Simulation summary

## wurtzite GaN (P63mc), Ca on Ga's site next to interstitial Li, charge +1, spin 1/2, about Cs symmetry, nucleus: Ga with 4 N at 1.92 to 1.96 Å, 1.96 Å from the atom with the most spin, mean of 2 alike
DFT-HSE06 results
remark: the isotropic part lacks core polarization
principal value of A(⁶⁹Ga) closest to zero: -87.9 MHz
gallium-69 hyperfine parameter along the principal axis of second-strongest coupling: -90.0 MHz
gallium-69 hyperfine parameter along the principal axis of strongest coupling: -93.2 MHz

## zinc-blende GaAs (F-43m), Ir on Ga's site, charge 0, spin 1, about Cs symmetry, nucleus: Ga with 4 As at 2.45 to 2.46 Å, 4.01 Å from the atom with the most spin, mean of 2 alike
DFT-HSE06 results
remark: the ground state is unsure; the isotropic part lacks core polarization
principal value of A(⁶⁹Ga) closest to zero: 45.4 MHz
gallium-69 hyperfine parameter along the principal axis of second-strongest coupling: 46.1 MHz
gallium-69 hyperfine parameter along the principal axis of strongest coupling: 54.6 MHz

## beta-Ga2O3 (C2/m), Li on Ga's site next to interstitial Li, charge 0, spin 1/2, on the Ga site with 4 O at a mean 1.84 Å, about C1 symmetry, nucleus: Ga with 4 O at 1.82 to 1.87 Å, 3.26 Å from the atom with the most spin
DFT-HSE06 results
remark: a lower, rearranged state exists; the isotropic part lacks core polarization
principal value of A(⁶⁹Ga) closest to zero: -15.6 MHz
gallium-69 hyperfine parameter along the principal axis of second-strongest coupling: -16.9 MHz
gallium-69 hyperfine parameter along the principal axis of strongest coupling: -17.2 MHz